Simulation summary

compound  space group  case  theory  remark  net magnetization [μB per atom]
Cu₂CoBaO₄  P4/mmm, #123  -  optB86b-vdW  -  0.22
rutile VO2  P42/mnm  -  v2-sregTM  -  0.33
BiTiS₂  P6̄m2, #187  +1.8% shear strain between [11-20] and [0001]  hybrid DFT (HSE06)  -  0.23
Pt₄VMnTa₂  Cmmm, #65  -  hybrid DFT (HSE06)  -  0.53
Pt₄Ni₃Al  I4/mmm, #139  -  DFT (PBEsol)  -  0.28
CrTiZr₂Hf₂N₆  C2, #5  -  r²SCAN+rVV10  not the ground state  0.27
Cs2KCuF6  Fm-3m  -2.4% biaxial strain in the (111) plane, other dimensions held  DFT (r2SCAN)  -  0.20
Al₂Co₃V  P4/mmm, #123  -2.4% uniaxial strain along [001]  DFT (LDA)  -  0.21
CuAcSeO₆  P312, #149  -  hybrid DFT (HSE06)  doubtful: two programs disagree under PBEsol  0.22
PdNiCo₄Sc₆  I4/mmm, #139  -  PBEsol+SOC  -  0.14
thortveitite-type cobalt(II) pyroarsenate  -  at 15 GPa  HISS  -  0.55
EuMnSbF  Pmmn  at 1.5 GPa  DFT (PBEsol)  -  0.00
FeBiB₂O₆  R3̄, #148  -  hybrid DFT (HSE06)  not the ground state  0.50
Ga₃GdO₆  R3, #146  +2.4% uniaxial strain along [0001]  RS-DDH  -  0.70
chromium monoxide  P4₂/mmc, #131  -  WC  not the ground state  1.62
InCo₂Y₂  Immm, #71  -  hybrid DFT (HSE06)  -  0.55